First-principles data

Compound; Symmetry; Case; Functional; Remark; Result
ordered Zr0.5Ti0.5Si0.5Ge0.5; Pm; -; PBEsol; -; density of states within about 0.2 eV of the Fermi level 0.282 states/eV per atom
NbHfO4; Cmmm; P = 8 GPa; PW91; -; density of states within about 0.2 eV of the Fermi level 0.499 states/eV per atom
SrNi2As2; I4/mmm; -; RPBE; -; density of states within about 0.2 eV of the Fermi level 0.672 states/eV per atom
CoNi2Al3; P4/mmm; under +4.5% shear between [100] and [001]; r2SCAN+rVV10; -; density of states within about 0.2 eV of the Fermi level 0.437 states/eV per atom
rutile WO2; P42/mnm; -; SCAN; -; density of states within about 0.2 eV of the Fermi level 0.261 states/eV per atom
LiAg; P3m1; +3% uniaxial strain along [11-20], other dimensions held; PBE; -; "density of states within about 0.2 eV of the Fermi level 0.346 states/eV per atom; mean Fermi velocity 9.502 10⁵ m/s"
CoAgCu3; Imm2; ε_[010] = -1.5%, uniaxial; PBE; -; "density of states within about 0.2 eV of the Fermi level 0.907 states/eV per atom; spin polarisation near the Fermi level -65.41 %; largest spin moment on one atom 1.616 μB; energy relative to the unstrained cell 0.301 meV/atom; uniaxial stress, positive in tension -0.483 GPa"
LaAu2; P6/mmm; -; LDA; -; "density of states within about 0.2 eV of the Fermi level 0.828 states/eV per atom; mean Fermi velocity 4.523 10⁵ m/s"
LaFe2Si2; I4/mmm; -; WC; -; density of states within about 0.2 eV of the Fermi level 0.685 states/eV per atom
MgIn3; I4/mmm; -; PBE; -; "density of states within about 0.2 eV of the Fermi level 0.438 states/eV per atom; mean Fermi velocity 12.19 10⁵ m/s; shear modulus (Hill average) 7.63 GPa; Young's modulus (Hill average) 21.41 GPa; energy relative to the P4/mmm structure -3.20 meV/atom; Poisson's ratio (Hill average) 0.404"
VPtNi; Pmmm; ε_biax = -3% in the (001) plane; PBEsol; -; "density of states within about 0.2 eV of the Fermi level 0.734 states/eV per atom; energy relative to the unstrained cell 35.80 meV/atom; mean in-plane stress, positive in tension -15.43 GPa"
ordered Hf1.5Ti0.5N; Amm2; ε_[001] = -1.2%, uniaxial; PBE; -; "density of states within about 0.2 eV of the Fermi level 0.438 states/eV per atom; energy relative to the unstrained cell 2.059 meV/atom; uniaxial stress, positive in tension -3.779 GPa"
SrSnS3; Amm2; at 3 GPa; TPSS; -; density of states within about 0.2 eV of the Fermi level 0.206 states/eV per atom
dihafnium nitride; P4_2/mnm; -; LDA; -; density of states within about 0.2 eV of the Fermi level 0.418 states/eV per atom
Si5C3; Cm; +1.5% shear strain between [001] and [010]; SCAN; -; density of states within about 0.2 eV of the Fermi level 0.100 states/eV per atom
In3N2As; Imm2; (001) biaxial strain, ε_∥ = +2%, ε_⊥ = 0; PBE; -; density of states within about 0.2 eV of the Fermi level 0.086 states/eV per atom
AuTlSe2; I-4m2; -; LAK; -; "density of states within about 0.2 eV of the Fermi level 0.717 states/eV per atom; mean Fermi velocity 3.852 10⁵ m/s"
Cu6GaSn; Pmm2; ε_biax = +0.8% in the (001) plane; WC; doubtful: the k-mesh, or the interpolation on it, may be too coarse; density of states within about 0.2 eV of the Fermi level 0.292 states/eV per atom
molybdenum tetraboride; Immm; ε_biax = -1% in the (001) plane; PBEsol; -; "density of states within about 0.2 eV of the Fermi level 0.076 states/eV per atom; energy relative to the unstrained cell 3.719 meV/atom; mean in-plane stress, positive in tension -7.087 GPa"
TaNbCN; R3m; ε_biax = +2% in the (10-10) plane; PBE; -; "density of states within about 0.2 eV of the Fermi level 0.297 states/eV per atom; mean Fermi velocity 7.618 10⁵ m/s; energy relative to the unstrained cell 15.18 meV/atom; mean in-plane stress, positive in tension 10.53 GPa"
Nb3V2CN4; Amm2; ε_biax = +3% in the (010) plane; r2SCAN; -; "density of states within about 0.2 eV of the Fermi level 0.400 states/eV per atom; energy relative to the unstrained cell 37.76 meV/atom; mean in-plane stress, positive in tension 19.61 GPa"
ZrVN2; R-3m; on the lattice of ZrTiN2; LDA; -; "density of states within about 0.2 eV of the Fermi level 0.513 states/eV per atom; mean Fermi velocity 4.495 10⁵ m/s"
VPdGe; P4/nmm; -; vdW-DF-cx; -; density of states within about 0.2 eV of the Fermi level 0.961 states/eV per atom
TiWAl6; P4/mmm; ε_biax = -0.8% in the (001) plane; PW91; -; "density of states within about 0.2 eV of the Fermi level 0.335 states/eV per atom; energy relative to the unstrained cell 1.981 meV/atom; mean in-plane stress, positive in tension -2.512 GPa"
ordered W0.5Mo1.5N; Imm2; -; LDA; -; density of states within about 0.2 eV of the Fermi level 0.556 states/eV per atom
MoRuSi; F-43m; -; PBE; doubtful; density of states within about 0.2 eV of the Fermi level 0.129 states/eV per atom
HfIr2NiSi4; Pm; ε_biax = -1.6% in the (010) plane; MS2; -; density of states within about 0.2 eV of the Fermi level 0.488 states/eV per atom
L12 TaIr3; -; -; r2SCAN+SOC; -; "density of states within about 0.2 eV of the Fermi level 0.318 states/eV per atom; mean Fermi velocity 6.235 10⁵ m/s; shear modulus (Hill average) 225.1 GPa; Young's modulus (Hill average) 555.6 GPa; elastic constant C11 575.0 GPa; elastic constant C12 235.0 GPa"
vanadyl molybdate; -; 2D sheet; PBEsol; -; "density of states within about 0.2 eV of the Fermi level 0.226 states/eV per atom; spin polarisation near the Fermi level 25.05 %"
Ca3TiCAs2; P-6m2; -; r2SCAN; not the ground state; "density of states within about 0.2 eV of the Fermi level 0.506 states/eV per atom; spin polarisation near the Fermi level 13.02 %; largest spin moment on one atom 0.629 μB"
ordered Hf0.25Ti0.75Si; Pm; -; PBE; -; density of states within about 0.2 eV of the Fermi level 0.301 states/eV per atom
MoPAs; Cm; -; PBE; -; density of states within about 0.2 eV of the Fermi level 0.296 states/eV per atom